α-cristobalite SiO2(101) slab bearing 4.9 single silanols (≡Si-OH) per square nanometer of surface, band of the antisymmetric Mo-Cl stretch of Cl bonded to Mo (one mode per cell) at the reacting site before the step O-MoCl4* + BEt3 → O-MoEtCl3* + BEt2Cl (earlier: MoCl5 binds at O-H and loses Cl as HCl), 1.6 nm² surface cell | rev-vdW-DF2 | avg. bond length (stretching bonds) 2.254 Å
bare InAs(110), etch step *In + *AsH2 + HF(g) → *In-F + AsH3(g) (HF turning AsH2 into AsH3; once the site has reacted with 2 HF), 1.57 nm² cell | r2SCAN+rVV10 (remark: not checked against measurements; a higher saddle may lie on the way; the saddle covers only a later part of the step) | ΔE‡ relative to the adsorbed reactants 0.23 eV | ΔE‡ measured from the separated reactants -0.43 eV | max(E_later − E_earlier) over all pairs of states on the reaction pathway, desorption included 1.18 eV
Ga-Zn-O in the amorphous phase (Ga:Zn at. ratio 1:2), O atom (bonded to 1 Ga and 3 Zn; 2.94 Å from the defect) at an O vacancy holding one H (charge +1; as H on metal; the missing O was bonded to 1 Ga and 3 Zn; nearest metals Zn at 1.7 Å, Zn at 2.3 Å, Zn at 2.5 Å, Zn at 2.6 Å and Ga at 3.3 Å) | r2SCAN meta-GGA (remark: not checked against measurements; a learned potential made the glass; includes a lasting rearrangement of the glass; without the cell's charged background, about 0.2 eV higher per unit of positive charge; with the core hole its sign may differ) | O 1s BE shift (initial state only) vs. mean O BE of the defect-free film 0.37 eV | O 1s binding energy shift without final-state effects, relative to the same atom in the absence of the defect 0.73 eV
amorphous 1:3:6 indium-gallium-zinc oxide, O atom (bonded to 1 In and 3 Zn; 3.43 Å from the defect) at an O vacancy (charge 0; the missing O was bonded to 1 In, 1 Ga and 2 Zn; nearest metals In at 1.6 Å, Ga at 1.9 Å, Zn at 2.1 Å, Zn at 2.1 Å and Zn at 3.5 Å) | r2SCAN meta-GGA (remark: such values missed their lab check; a learned potential made the glass) | ¹⁷O quadrupolar coupling constant C_Q 1.97 MHz | quadrupolar asymmetry parameter ηQ 0.17
zinc-blende BP (space group F-43m), Pt on B's site | G0W0 from r2SCAN + r2SCAN relaxation energies (remark: spin-orbit coupling matters here, and is left out; less sure for a partly filled d or f shell; not converged with the cell's size; not checked against measurements) | (+/0) charge transition level above the VBM 0.80 eV | (0/−) charge transition level above the VBM 1.74 eV
gaseous Mo(NtBu)(NH2)2, name: diamido(tert-butylimido)molybdenum | binary-encounter-Bethe (BEB) theory on G0W0 levels//ωB97X-D3(BJ) (remark: not checked against measurements; a ground state's spin is unsure) | peak total electron-impact ionisation cross-section 26.8 Å² | position of the maximum in the electron ionisation cross-section 70 eV
cubic iridium (Ir) (space group Fm-3m), randomly placed W atoms on Ir sites, c = 2.9/100 per lattice site | DFT (PBEsol) | density of states at the Fermi level 0.87 states/(eV atom)
gaseous TiCl(NH2)3, name: triamidochlorotitanium | binary-encounter-Bethe (BEB) theory on G0W0 levels//ωB97X-D3(BJ) (remark: not checked against measurements) | peak total electron-impact ionisation cross-section 16.3 Å² | position of the maximum in the electron ionisation cross-section 74 eV
In-Ga-O in the amorphous phase (In:Ga at. ratio 1:2), In atom (bonded to 5 O and 1 H; to 5 O without the defect; 1.95 Å from the defect) at interstitial H (charge -1; as H on metal; nearest metals Ga at 1.7 Å, In at 1.9 Å, In at 2.4 Å, Ga at 2.9 Å and Ga at 3.4 Å) | r2SCAN meta-GGA (remark: such values missed their lab check, which had only other elements; a learned potential made the glass; usually not the lowest form at this charge) | ¹¹⁵In NQCC (C_Q) -148 MHz | quadrupolar asymmetry parameter ηQ 0.78
O2 interstitial in amorphous Ga-Zn oxide with a cation ratio of Ga:Zn = 2:1, sites beside voids, averaged | DD-PBE0 (remark: a learned potential made the glass; not checked against measurements; it may sooner change its charge at most sites; a lower hop is often missed; one hop doesn't show how mobile it is) | lowest barrier for an elementary O2 migration step at charge 0 1.56 eV
magnesium monoxide (MgO), Pd(Mg), total spin moment of 1 μB in the +1 charge state and 2 μB in the 0 charge state | r2SCAN meta-GGA (remark: such values missed their lab check) | structural relaxation energy of the q = +1 state from the atomic positions of the q = 0 state 1.23 eV | Huang–Rhys factor in charge state +1, starting from the geometry of charge state 0 17 | effective phonon energy at charge +1, +1/0 configuration coordinate 65 meV | structural relaxation energy of the q = 0 state from the atomic positions of the q = +1 state 1.42 eV | Huang–Rhys factor in charge state 0, starting from the geometry of charge state +1 20 | effective phonon energy at charge 0, +1/0 configuration coordinate 67 meV
4H-SiC (space group P63mc), B on Si's site next to Cl on C's site, 4H polytype, charge +2, on the Si site with 4 C at 1.88 to 1.89 Å and the C site with 4 Si at 1.88 to 1.90 Å, atom: C with 1 B at 1.64 Å and 3 Si at 1.90 to 1.93 Å, 1.6 Å from the defect | PBEsol ΔSCF on r2SCAN geometries (remark: such values missed their lab check) | C 1s binding energy shift with respect to the corresponding site in the pristine bulk 0.82 eV | C 1s core-level binding energy shift relative to the average over C sites in the perfect crystal 0.80 eV